Simulation summary

We ran ωB97X-D3(BJ) on gaseous SiMe2(OMe)2⁺ (doublet, cation of: dimethoxydimethylsilane) and found that its O-Si-O angle is 115 degrees.